According to r²SCAN ΔSCF on r²SCAN+rVV10 geometries, a C atom (in C6H16NSi; bonded to H, N and 2 C; one of 2 alike) of reacted SiH3(NiPr2) (split into C6H16NSi (on O) and H (on Zn)) on hydroxylated w-ZnO(0001) with a bridging OH coverage of 5.6 nm⁻² (surface coverage 0.92 nm⁻²) (remark: not checked against measurements; the slab has an unscreened polarization field; other products may be lower) has a core-level C 1s binding-energy shift (relative to C bonded to H, N and 2 C in gaseous SiH3(NiPr2)) of -1.92 eV, an initial-state part of the C 1s shift (relative to C bonded to H, N and 2 C in gaseous SiH3(NiPr2)) of -0.92 eV and a final-state (screening) part of the C 1s shift (relative to C bonded to H, N and 2 C in gaseous SiH3(NiPr2)) of -1.00 eV. At the PBEsol ΔSCF on r²SCAN+rVV10 geometries level, a C atom (in C4H9S; bonded to 2 H and 2 C; one of 2 alike) of reacted BuSH (split into C4H9S (on W) and H (on W)) on pristine tungsten (110) substrate (surface coverage 0.88 nm⁻²) (remark: not checked against measurements; other products may be lower) shows a core-level C 1s binding-energy shift (relative to C bonded to 2 H and 2 C in gaseous BuSH, the higher in binding energy of 2 such, after adding the adsorbate-free surface's work function) of -1.04 eV. According to PBEsol ΔSCF on r²SCAN+rVV10 geometries, a C atom (bonded to O and Co, and to Ir of the surface; one of 2 alike) of intact adsorbed dicobalt hexacarbonyl tert-butylacetylene on (2×2)-O_fcc/Ir(111) at θ_O = 0.25 (surface coverage 0.98 nm⁻²) (remark: not checked against measurements; at best metastable, as a reacted form is lower) has a core-level C 1s binding-energy shift (relative to C bonded to O and Co in gaseous CCTBA, a mean over 6 such atoms, after adding the adsorbate-free surface's work function) of -1.69 eV. At the r²SCAN ΔSCF on r²SCAN+rVV10 geometries level, a C atom (in C4H10N; bonded to 2 H, N and C; one of 2 alike) of reacted SiH2(NEt2)2 (split into C4H12NSi (on Si) and C4H10N (on Si)) on Si(100)-p(2×2) (clean, buckled dimers) (surface coverage 0.42 nm⁻²) (remark: not checked against measurements; other products may be lower) shows a core-level C 1s binding-energy shift relative to C bonded to 2 H, N and C in gaseous SiH2(NEt2)2 of -0.68 eV, an initial-state part of the C 1s shift (relative to C bonded to 2 H, N and C in gaseous SiH2(NEt2)2) of 0.85 eV and a final-state (screening) part of the C 1s shift (relative to C bonded to 2 H, N and C in gaseous SiH2(NEt2)2) of -1.53 eV. According to PBEsol ΔSCF on r²SCAN+rVV10 geometries, a C atom (bonded to O and Co, and to Cu of the surface; one of 4 alike) of intact adsorbed dicobalt hexacarbonyl tert-butylacetylene on pristine copper (111) substrate (surface coverage 0.67 nm⁻²) (remark: not checked against measurements; partly dissociated, with a bond stretched by over 18%) has a core-level C 1s binding-energy shift (relative to C bonded to O and Co in gaseous CCTBA, a mean over 6 such atoms, after adding the adsorbate-free surface's work function) of -2.31 eV. At the r²SCAN ΔSCF on r²SCAN+rVV10 geometries level, a C atom (in C2H6ClSi; bonded to 3 H and Si; one of 2 alike) of reacted SiMe2Cl2 (split into C2H6ClSi (on Si and Ti) and Cl (on Ti)) on clean (001) face of TiSi2 in the C54 structure (surface coverage 0.64 nm⁻²) (remark: not checked against measurements; the thin slab distorts; the surface is metastable, as it has a lower form; other products may be lower) shows a core-level C 1s binding-energy shift (relative to C bonded to 3 H and Si in gaseous SiMe2Cl2, after adding the adsorbate-free surface's work function) of -2.11 eV, an initial-state part of the C 1s shift (relative to C bonded to 3 H and Si in gaseous SiMe2Cl2, after adding the adsorbate-free surface's work function) of -0.09 eV and a final-state (screening) part of the C 1s shift (relative to C bonded to 3 H and Si in gaseous SiMe2Cl2, after adding the adsorbate-free surface's work function) of -2.02 eV. At the r²SCAN ΔSCF on r²SCAN+rVV10 geometries level, a C atom (in a molecule with no bond to the surface; bonded to H and 2 C; one of 4 alike) of intact adsorbed benzotriazole on hydroxylated (0001) surface of α-Al2O3 with a bridging OH density of 15.3 nm⁻² (surface coverage 0.73 nm⁻²) (remark: not checked against measurements) shows a core-level C 1s binding-energy shift (relative to C bonded to H and 2 C in gaseous benzotriazole, a mean over 4 such atoms) of -1.08 eV, an initial-state part of the C 1s shift (relative to C bonded to H and 2 C in gaseous benzotriazole, a mean over 4 such atoms) of -0.29 eV and a final-state (screening) part of the C 1s shift (relative to C bonded to H and 2 C in gaseous benzotriazole, a mean over 4 such atoms) of -0.79 eV. According to PBEsol ΔSCF on r²SCAN+rVV10 geometries, a C atom (in C6H8Ir; bonded to H, 2 C and Ir; one of 4 alike) of the adsorbed product of the step O-H* + Ir(MeCp)(chd) → O-Ir(chd)* + MeCpH (chd = 1,3-cyclohexadiene) on α-cristobalite SiO2(101) with 4.9 Q³ silanols/nm² (surface coverage 0.61 nm⁻²) (remark: not checked against measurements; the product may have lower forms) has a core-level C 1s binding-energy shift (relative to C bonded to H, 2 C and Ir in gaseous Ir(MeCp)(chd), a mean over 2 such atoms) of 0.71 eV. According to HSE06 ΔSCF on r²SCAN+rVV10 geometries, a C atom (bonded to 2 H, C and S) of intact adsorbed BuSH on bare Ge(100), with buckled dimers (p(2×2)) (coverage 0.78 per nm²) (remark: not checked against measurements; less sure, as electrons probably drifted into a level that the hole pulls down) has a core-level C 1s binding-energy shift (relative to C bonded to 2 H, C and S in gaseous BuSH) of -0.90 eV. According to PBEsol ΔSCF on r²SCAN+rVV10 geometries, a C atom (bonded to 3 H and N; C-N 1.45 Å; one of 7 alike) of intact adsorbed Hf(NMe2)4 on clean (-111)-oriented monoclinic HfO2 surface (surface coverage 0.76 nm⁻²) (remark: not checked against measurements) has a core-level C 1s binding-energy shift relative to C bonded to 3 H and N in gaseous Hf(NMe2)4, a mean over 8 such atoms of -0.42 eV. According to RPBE ΔSCF on r²SCAN+rVV10 geometries, a C atom (bonded to 3 H and Si; one of 2 alike) of intact adsorbed SiMe2Cl2 on clean TiN(100) surface (surface coverage 0.86 nm⁻²) (remark: not checked against measurements; partly dissociated, with a bond stretched by over 18%; at best metastable, as a reacted form is lower) has a core-level C 1s binding-energy shift (relative to C bonded to 3 H and Si in gaseous SiMe2Cl2, after adding the adsorbate-free surface's work function) of -2.84 eV. According to HSE06 ΔSCF on r²SCAN+rVV10 geometries, a C atom (bonded to 3 H and N; one of 2 alike) of intact adsorbed SiMe3(NMe2) on bare zinc-blende ZnS(110) (coverage 0.82 per nm²) (remark: not checked against measurements) has a C 1s core-level shift relative to C bonded to 3 H and one N in gas-phase SiMe3(NMe2) of -0.22 eV. At the HSE06 ΔSCF on r²SCAN+rVV10 geometries level, a C atom (bonded to H and 2 C; C-C 1.38 to 1.41 Å) of intact adsorbed Pt(MeCp)Me3 on clean GaN(10-10) surface (surface coverage 1.01 nm⁻²) (remark: not checked against measurements; partly dissociated, with a bond stretched by over 18%; at best metastable, as a reacted form is lower) shows a core-level C 1s binding-energy shift (relative to C bonded to H, 2 C and Pt in gaseous Pt(MeCp)Me3, 1.42, 1.43 and 2.33 Å from its heavy neighbours) of -1.05 eV. At the RPBE ΔSCF on r²SCAN+rVV10 geometries level, a C atom (in CH3; bonded to 3 H, and to 3 Ta of the surface) of reacted SiMe3Cl (split into C2H6Si (on Ta), CH3 (on Ta) and Cl (on Ta)) on bare θ-TaN(0001), ending in Ta (surface coverage 1.12 nm⁻²) (remark: not checked against measurements; the surface is metastable, as it has a lower form; other products may be lower) shows a vacuum-referenced C 1s binding-energy shift (work function of the adsorbate-free surface added) vs. C bonded to 3 H and Si in gas-phase trimethylsilyl chloride of -0.78 eV. At the r²SCAN ΔSCF on r²SCAN+rVV10 geometries level, a C atom (bonded to 3 H and N; one of 2 alike) of intact adsorbed SiH3(NMe2) on pristine aluminum (111) substrate (surface coverage 0.91 nm⁻²) (remark: not checked against measurements; the hole is probably overscreened in this small cell) shows a core-level C 1s binding-energy shift (relative to C bonded to 3 H and N in gaseous SiH3(NMe2), after adding the adsorbate-free surface's work function) of -0.95 eV and a final-state (screening) part of the C 1s shift (relative to C bonded to 3 H and N in gaseous SiH3(NMe2), after adding the adsorbate-free surface's work function) of -2.31 eV. At the PBEsol ΔSCF on r²SCAN+rVV10 geometries level, a C atom (in a molecule with no bond to the surface; bonded to 2 H and 2 C) of intact adsorbed (3-aminopropyl)triethoxysilane on β-Si3N4(0001) (6.0 NH2/nm², 6.0 NH/nm²) (surface coverage 0.67 nm⁻²) (remark: not checked against measurements) shows a core-level C 1s binding-energy shift (relative to C bonded to 2 H and 2 C in gaseous APTES) of -0.89 eV. According to PBEsol ΔSCF on r²SCAN+rVV10 geometries, a C atom (bonded to 2 H, C and S) of intact adsorbed EtSH on clean Si0.5Ge0.5(100)-p(2×2) with buckled dimers (surface coverage 0.82 nm⁻²) (remark: not checked against measurements; one random arrangement of the alloy; less sure, as electrons probably drifted into a level that the hole pulls down) has a C 1s CLS relative to C bonded to 2 H, C and S in gas-phase ethanethiol of -1.04 eV. According to r²SCAN ΔSCF on r²SCAN+rVV10 geometries, a C atom (in C4H10O3P; bonded to 2 H, C and P) of reacted BuPO3H2 (split into C4H10O3P (on Mo) and H (on O)) on O-covered Mo(110) (0.50 ML, threefold sites, 2×1) (surface coverage 0.55 nm⁻²) (remark: not checked against measurements; other products may be lower) has a core-level C 1s binding-energy shift (relative to C bonded to 2 H, C and P in gaseous BuPO3H2, after adding the adsorbate-free surface's work function) of -0.49 eV, an initial-state part of the C 1s shift (relative to C bonded to 2 H, C and P in gaseous BuPO3H2, after adding the adsorbate-free surface's work function) of 1.05 eV and a final-state (screening) part of the C 1s shift (relative to C bonded to 2 H, C and P in gaseous BuPO3H2, after adding the adsorbate-free surface's work function) of -1.54 eV. According to HSE06 ΔSCF on r²SCAN+rVV10 geometries, a C atom (bonded to 3 H and Si; one of 3 alike) of intact adsorbed SiMe3(NMe2) on clean InP(110) surface (surface coverage 0.68 nm⁻²) (remark: not checked against measurements) has a C 1s core-level shift relative to C bonded to 3 H and one Si in gas-phase SiMe3(NMe2) of -0.21 eV. According to PBEsol ΔSCF on r²SCAN+rVV10 geometries, a C atom (in C6H5CoO; bonded to H, 2 C and Co, and to Ti of the surface) of the adsorbed product of the step CoCp(CO)2 → Co(C5H5)(CO)* + CO* on pristine titanium (0001) substrate (surface coverage 0.84 nm⁻²) (remark: not checked against measurements; the product may have lower forms) has a core-level C 1s binding-energy shift (relative to C bonded to H, 2 C and Co in gaseous CoCp(CO)2, after adding the adsorbate-free surface's work function) of -1.59 eV. According to r²SCAN ΔSCF on r²SCAN+rVV10 geometries, a C atom (bonded to 3 H and C; 2.8 Å above the adsorbate-free surface's top heavy atom; one of 2 alike) of intact adsorbed Mo(NtBu)2(NMe2)2 on O-precovered Ru(0001) (0.25 ML, hcp sites, 2×2) (surface coverage 0.57 nm⁻²) (remark: not checked against measurements) has a core-level C 1s binding-energy shift (relative to C bonded to 3 H and C in gaseous Mo(NtBu)2(NMe2)2, after adding the adsorbate-free surface's work function) of -0.20 eV, an initial-state part of the C 1s shift (relative to C bonded to 3 H and C in gaseous Mo(NtBu)2(NMe2)2, after adding the adsorbate-free surface's work function) of 1.34 eV and a final-state (screening) part of the C 1s shift (relative to C bonded to 3 H and C in gaseous Mo(NtBu)2(NMe2)2, after adding the adsorbate-free surface's work function) of -1.54 eV. According to r²SCAN ΔSCF on r²SCAN+rVV10 geometries, a C atom (bonded to 3 H and Al; one of 2 alike) of intact adsorbed AlMe2(OiPr) on clean MgO(100) surface (surface coverage 0.71 nm⁻²) (remark: not checked against measurements) has a C 1s photoelectron binding-energy shift ΔE_b, taking C bonded to 3 H and Al in gaseous Me2Al(O-i-Pr) as zero of -1.61 eV, an initial-state part of the C 1s shift (relative to C bonded to 3 H and Al in gaseous AlMe2(OiPr)) of -0.61 eV and a final-state (screening) component of the C 1s core-level shift relative to C bonded to 3 H and one Al neighbour in gaseous dimethylaluminium isopropoxide of -1.00 eV. According to HSE06 ΔSCF on r²SCAN+rVV10 geometries, a C atom (in C4H10O3P; bonded to 2 H and 2 C; one of 2 alike) of reacted BuPO3H2 (split into C4H10O3P (on Zr) and H (on O)) on hydroxylated (-111) surface of monoclinic ZrO2 with 4.5 bridging OH groups per nm² (surface coverage 0.75 nm⁻²) (remark: not checked against measurements; other products may be lower) has a core-level C 1s binding-energy shift (relative to C bonded to 2 H and 2 C in gaseous BuPO3H2, a mean over 2 such atoms) of -0.81 eV. At the r²SCAN ΔSCF on r²SCAN+rVV10 geometries level, a C atom (bonded to 3 H and C; one of 2 alike) of intact adsorbed acetylacetone (enol) on clean AlN(10-10) surface (surface coverage 1.08 nm⁻²) (remark: not checked against measurements; at best metastable, as a reacted form is lower) shows a C 1s BE shift relative to the free Hacac molecule (C bonded to 3 H and C), 2-atom average of -0.96 eV, an initial-state part of the C 1s shift (relative to C bonded to 3 H and C in gaseous Hacac, a mean over 2 such atoms) of 0.13 eV and a final-state (screening) part of the C 1s shift (relative to C bonded to 3 H and C in gaseous Hacac, a mean over 2 such atoms) of -1.09 eV.